Calculated properties

In2STe2, nanosheet / MACE-MPA-0 (machine-learned potential) (remark: without LO-TO splitting) / highest zone-center phonon frequency 220 cm⁻¹
W3VS8 in P-6m2 / LDA (remark: doubtful: the run may have ended in a false, metastable or unconverged electronic or spin state) / spin polarisation near the Fermi level -3.36 %
Nb2VCN2 in I4mm / SevenNet-l3i5 (machine-learned potential) / bulk modulus 262 GPa
Ba2SnNbO6 in P4/mmm / SevenNet-l3i5 (machine-learned potential) / volume 14.8 Å³ per atom
NaBiS2 in Cccm / MACE-MPA-0 (machine-learned potential) / bulk modulus 42 GPa
MgGeSi2P4 in I-4 / PBE / density of states within about 0.2 eV of the Fermi level 0.187 states/eV per atom
ZnSnO3 in R32 / MACE-MPA-0 (machine-learned potential) / shear modulus (Hill average) 49.81 GPa / Young's modulus (Hill average) 135.1 GPa / elastic constant C11 246.6 GPa / elastic constant C12 141.7 GPa / elastic constant C13 101.1 GPa / elastic constant C33 238.2 GPa
cubic TiS2, (001) in-plane biaxial strain of +1.5%, no out-of-plane cell relaxation / MACE-MPA-0 (machine-learned potential) / energy relative to the unstrained cell 2.597 meV/atom / mean in-plane stress, positive in tension 1.358 GPa
Rh3Te8 in R-3, uniaxially strained by -2.25% along [1-100] / PET-OMat-S (machine-learned potential) / volume 24.9 Å³ per atom
GdAu2Sn4 in Pnma / PBE+U / lattice constant a 19.89 Å / lattice constant b 4.356 Å / lattice constant c 8.134 Å
Tl2Ga2SeTe3 in Pma2 / PBEsol / volume 29.2 Å³ per atom
Co7Cu in C2/m / AM05 / density of states within about 0.2 eV of the Fermi level 1.113 states/eV per atom / spin polarisation near the Fermi level -73.00 % / largest spin moment on one atom 1.621 μB
ScGaN2 in R-3m, on the lattice of ScAlN2 / mBJ / hole mass (harmonic mean over directions) 0.711 m_e
ScYAl2N4 in P-42m / PBEsol / volume 13.1 Å³ per atom
KYCr2O6 in P4/mmm / PET-OMat-S (machine-learned potential) / bulk modulus 156 GPa
FeMoPSb in P3m1 / MACE-MPA-0 (machine-learned potential) / elastic constant C44 74.58 GPa / Poisson's ratio (Hill average) 0.295 / longitudinal speed of sound in a polycrystal 4.904 km/s / transverse speed of sound in a polycrystal 2.643 km/s / elastic Debye temperature 351.3 K